Simulation summary

formula  symmetry  system  method  remark  result
Ba2CuTeO6  I4/mmm  neutral O vacancy (5-fold site), 30-atom cell  HISS  -  net μ_spin per cell 2.115 Bohr magnetons; largest local magnetic moment (spin contribution) 0.811 Bohr magnetons
orthorhombic Mg2O4Si  Cmc21  molybdenum substituting for silicon, 1 out of 6  r2SCAN  -  net μ_spin per cell 2 Bohr magnetons
U2SiGeO7N  P1  close pair  r2SCAN  -  net μ_spin per cell 5.999 Bohr magnetons; largest local magnetic moment (spin contribution) 1.745 Bohr magnetons
MgLa2CoO6  R-3  Ir substituting for Co, 1 in 4  LDA  -  net μ_spin per cell 3.994 Bohr magnetons; largest local magnetic moment (spin contribution) 1.094 Bohr magnetons
CaCuPtO4  Imma  Cl substituting for O (4-fold site), 1 in 16  r2SCAN  doubtful  net μ_spin per cell 3 Bohr magnetons
monoclinic Cl2Cs2F4Hf  C2/m  neutral chlorine-site vacancy, cell size N_atoms = 36  r2SCAN+D3(BJ)-ATM  -  net μ_spin per cell 1 Bohr magnetons
chalcopyrite P2SnZn  I-42d  cobalt substituting for zinc, 25% Co substitution  r2SCAN  -  net μ_spin per cell 3 Bohr magnetons; largest local magnetic moment (spin contribution) 2.175 Bohr magnetons
hexagonal S2Zr  P63mc  arsenic substituting for sulfur (site 1 of 2), 1 out of 16  PBEsol  doubtful  net μ_spin per cell 0.219 Bohr magnetons; largest local magnetic moment (spin contribution) 0.035 Bohr magnetons
rhombohedral AgAuF6  R-3  mercury substituting for gold, 1 out of 4  LDA  doubtful  net μ_spin per cell 0.255 Bohr magnetons; largest local magnetic moment (spin contribution) 0.032 Bohr magnetons
trigonal CaF6InV  P312  neutral calcium self-interstitial, cell size N_atoms = 27  MS-PBEl  -  net μ_spin per cell 8 Bohr magnetons; largest local magnetic moment (spin contribution) 2.579 Bohr magnetons
AlBrI2  Cm  neutral I vacancy (2-fold site), 36-atom cell  LDA  -  net μ_spin per cell 1 Bohr magnetons; largest local magnetic moment (spin contribution) 0.262 Bohr magnetons
haydeeite (Cl2Cu3H6MgO6)  -  neutral chlorine self-interstitial, cell size N_atoms = 36  r2SCAN+D4  -  net μ_spin per cell 5 Bohr magnetons; largest local magnetic moment (spin contribution) 0.568 Bohr magnetons
monoclinic Al2Ga6NP7  Pm  neutral phosphorus-site vacancy (site 5 of 7), cell size N_atoms = 32  r2SCAN  doubtful  net μ_spin per cell 0.333 Bohr magnetons; largest local magnetic moment (spin contribution) 0.060 Bohr magnetons
monoclinic LaO4Ta  -  potassium substituting for lanthanum, 1 out of 4  optPBE-vdW  doubtful: the cell isn't fully relaxed  net μ_spin per cell 1.999 Bohr magnetons; largest local magnetic moment (spin contribution) 0.266 Bohr magnetons
orthorhombic CuO3Si  Pmma  scandium substituting for copper, 25% Sc substitution  r2SCAN+D3(BJ)+SOC  not the ground state; doubtful: the moment doesn't fit the electron count, so bands are partly filled on this k-mesh  net μ_spin per cell 1.219 Bohr magnetons; largest local magnetic moment (spin contribution) 0.645 Bohr magnetons; maximum magnitude of the site-projected orbital moment 0.025 Bohr magnetons
monoclinic AuK2Na3O4  C2/m  neutral potassium-site vacancy, cell size N_atoms = 30  r2SCAN+D3(BJ)-ATM  -  net μ_spin per cell 1 Bohr magnetons; largest local magnetic moment (spin contribution) 0.114 Bohr magnetons